Formula; System; Method; Remark; Al 2p3/2 BE (vs. E_vac of the adsorbate-free surface, one-point calibration to experiment) [eV]
amorphous Al2O3 with 7.2 OH per nm²; "surface Al atom (bonded to 5 O; 2.0 Å below the adsorbate-free surface's top heavy atom) beside reacted Ta(NMe2)5 (turned into C10H31N5Ta (with H from the slab, on O)), coverage 0.45 per nm²"; r2SCAN ΔSCF on r2SCAN+rVV10 geometries; "its lab check passed, but had no case like this; one small patch, and a learned potential made the glass; the surface is metastable, as it has a lower form; its calibration, in a metal, may not carry over; other products may be lower"; 79.59